Simulation summary

Crystal & Symmetry & Theory & Result \\
\hline
ScCu$_3$ & R$\bar{3}$m & r²SCAN & resistivity–mean free path product along the worst axis 12.0 ×10⁻¹⁶ Ω m² \\
NaLa$_4$Se$_5$ & I4/m & r2SCAN+rVV10 & resistivity–mean free path product along the worst axis 29.2 ×10⁻¹⁶ Ω m² \\
La$_3$MgBi$_5$ & P6$_3$/mcm & r2SCAN+rVV10 & resistivity–mean free path product along the worst axis 37.1 ×10⁻¹⁶ Ω m² \\
Pt$_2$ZrGa & P6$_3$/mmc & r²SCAN & resistivity–mean free path product along the worst axis 21.2 ×10⁻¹⁶ Ω m² \\
KBaHg6 & P-6m2 & r²SCAN & resistivity–mean free path product along the worst axis 23.0 ×10⁻¹⁶ Ω m² \\
La$_2$Ce$_2$H$_9$ & I4/mmm & r²SCAN & resistivity–mean free path product along the worst axis 59.8 ×10⁻¹⁶ Ω m²; spin polarization P of the electric current -21 % \\
Sr$_3$Pd$_2$Au$_2$Si$_4$ & Immm & r²SCAN & resistivity–mean free path product along the worst axis 49.3 ×10⁻¹⁶ Ω m² \\
Lu$_3$Ru & Pnma & r²SCAN & resistivity–mean free path product along the worst axis 54.3 ×10⁻¹⁶ Ω m² \\